Simulation summary

LaOH in F-43m, (110) surface, 11.9 Å film by r²SCAN -> ionisation energy 4.5 eV
As2 Ga2 In1 Sb1 in Imm2, (100) slab, thickness t = 4.2 Å by r²SCAN -> ionisation energy 5.2 eV
LaOBr, (101) film, about 14 Å thick by HSE06 -> ionisation energy 5.0 eV
Ba2 Bi2 Sn1 in Cmc21, (100) slab, thickness t = 7.0 Å by r²SCAN (remark: doubtful) -> ionisation energy 2.9 eV
Bi1 H1 O6 Se2 in Cc, 2D slab, layer count 1 by rVV10 (remark: doubtful) -> ionisation energy 6.2 eV
ordered Hf0.5Ti0.5S2 in C2/m, 2D slab, thickness of 3 layers by HSE06+D3 -> ionisation energy 6.6 eV
Ga1 S2 Sb1 Te1 in Cc, (010) slab, thickness t = 18.6 Å by r²SCAN -> ionisation energy 5.4 eV
Cl2 Hf1 S2, 2D slab by HSE03 -> ionisation energy 6.6 eV
S1 Sb2 Se1 Te1, v_S⁰ defect (site 1 of 2) in a sheet, cell size N_atoms = 20 by r²SCAN -> ionisation energy 4.4 eV
Ba2Si in Pnma, (010) surface, 10.5 Å film by WC -> ionisation energy 1.0 eV
Cl1 Ni1 O3 Sr2, (100)-cut slab, thickness ≈ 8 Å, Mn substituted for the outermost Ni by HSE06 -> ionisation energy 4.9 eV
Mo1 Se1 Te1 in Pnnm, 2D slab, layer count 1 by rVV10 -> ionisation energy 5.1 eV
CsTiSeS2 in P-1, (110) surface, 10.3 Å film by HSEsol -> ionisation energy 4.5 eV
Ga2AlAsTe3 in Cm, (010) surface, 10.2 Å film by HSE06 -> ionisation energy 5.3 eV
CsAuH3 in I4/mmm, (100) surface, 12.5 Å film by HSEsol -> ionisation energy 5.9 eV
Li2TiO3 in C2/c, (010) surface, 12.8 Å film by r²SCAN -> ionisation energy 6.6 eV